DFT results

| formula | space group | system | method | remark | result |
|---|---|---|---|---|---|
| Fe5PbAl4 | P4/mmm, No. 123 | - | DFT-PBEsol | doubtful | magnetocrystalline anisotropy energy E_MCA (positive favors an easy axis) -0.081 meV atom⁻¹; MAE density (easy axis if positive) -0.997 MJ/m³ |
| Mn2Au3 | I4/mmm | +3% biaxial strain in the (001) plane, other dimensions held | DFT-PBEsol | doubtful | magnetocrystalline anisotropy energy E_MCA (positive favors an easy axis) -0.007 meV atom⁻¹; MAE density (easy axis if positive) -0.064 MJ/m³ |
| CaCoSb2 | P4/nmm | - | DFT-PBEsol | doubtful: the k-mesh, or the interpolation on it, may be too coarse | magnetocrystalline anisotropy energy E_MCA (positive favors an easy axis) 0.004 meV atom⁻¹; MAE density (easy axis if positive) 0.032 MJ/m³ |
| CoIr4Zn | P4/mmm | on the lattice of CoPt4Zn | DFT-PBEsol | doubtful | magnetocrystalline anisotropy energy E_MCA (positive favors an easy axis) 0.262 meV atom⁻¹; MAE density (easy axis if positive) 3.005 MJ/m³ |
| NiPt5 | P4/mmm, No. 123 | - | BEEF-vdW | doubtful | magnetocrystalline anisotropy energy E_MCA (positive favors an easy axis) -0.063 meV atom⁻¹; MAE density (easy axis if positive) -0.665 MJ/m³; element-resolved orbital moment for the most magnetic element 0.018 μ_B |
| SrPtMnGe2 | I-4m2 | - | DFT-PBEsol | doubtful | magnetocrystalline anisotropy energy E_MCA (positive favors an easy axis) -0.039 meV atom⁻¹; MAE density (easy axis if positive) -0.326 MJ/m³ |
| FePt6Cu | P4/mmm, No. 123 | - | DFT (LDA) | doubtful | magnetocrystalline anisotropy energy E_MCA (positive favors an easy axis) 0.079 meV atom⁻¹; MAE density (easy axis if positive) 0.915 MJ/m³ |
| TaCo | Pm-3m, No. 221 | (001) in-plane biaxial strain of -1% | DFT-PBEsol | not the ground state; doubtful | magnetocrystalline anisotropy energy E_MCA (positive favors an easy axis) 0.262 meV atom⁻¹; avg. in-plane stress (+ = tension) 0.923 GPa |
| Ir2RhCo4Ni | P4/mmm, No. 123 | - | DFT-PBEsol | doubtful | magnetocrystalline anisotropy energy E_MCA (positive favors an easy axis) -0.474 meV atom⁻¹; MAE density (easy axis if positive) -6.528 MJ/m³ |
| FeCoAl2 | I4_1/amd, No. 141 | - | DFT-PBEsol | - | magnetocrystalline anisotropy energy E_MCA (positive favors an easy axis) -0.007 meV atom⁻¹; MAE density (easy axis if positive) -0.099 MJ/m³; element-resolved orbital moment for the most magnetic element 0.028 μ_B; energy difference ΔE with respect to the P4/mmm arrangement having 33% dissimilar-atom pairs -1.952 meV atom⁻¹; ν_VRH 0.246; polycrystalline longitudinal sound velocity 7.531 km s⁻¹ |
| FeCo2PtN | P4/mmm | -1% biaxial strain in the (001) plane | DFT-PBEsol | doubtful | magnetocrystalline anisotropy energy E_MCA (positive favors an easy axis) -0.055 meV atom⁻¹; MAE density (easy axis if positive) -0.839 MJ/m³ |
| W3CoNi4 | P4/mmm | - | DFT-PBEsol | doubtful | magnetocrystalline anisotropy energy E_MCA (positive favors an easy axis) -0.036 meV atom⁻¹; MAE density (easy axis if positive) -0.471 MJ/m³ |
| Co4Pt5In | P4/mmm, No. 123 | - | DFT (LDA) | doubtful | magnetocrystalline anisotropy energy E_MCA (positive favors an easy axis) -0.133 meV atom⁻¹; MAE density (easy axis if positive) -1.584 MJ/m³ |
| Mn2AlAu | P4/mmm, No. 123 | - | DFT (LDA) | doubtful | magnetocrystalline anisotropy energy E_MCA (positive favors an easy axis) 0.316 meV atom⁻¹; MAE density (easy axis if positive) 3.788 MJ/m³ |
| TiMnIrPt | Pmmm, No. 47 | - | DFT-PBEsol | doubtful | magnetocrystalline anisotropy energy E_MCA (positive favors an easy axis) -0.217 meV atom⁻¹; MAE density (easy axis if positive) -2.517 MJ/m³ |
| FePd6Ir | P4/mmm, No. 123 | - | DFT-PBEsol | doubtful | magnetocrystalline anisotropy energy E_MCA (positive favors an easy axis) 0.234 meV atom⁻¹; MAE density (easy axis if positive) 2.645 MJ/m³ |